Calculations on Al2CoFe5 (Pbam, orthorhombic) with LAK yield a net moment of 1.9 μB/atom. With rev-vdW-DF2, we obtain for MoRu5Si4 (P4/mmm, tetragonal) (remark: doubtful: it includes the strain energy of another functional's geometry) an energy of formation of -0.5 eV/atom. Calculations on ilmenite-type zinc metagermanate (R-3, rhombohedral) with DFT-LDA yield a mean electron mass of 0.24 m_e. Calculations on rutile niobium dioxide with rSCAN yield a density of states within about 0.2 eV of the Fermi level of 0.469 states/eV per atom.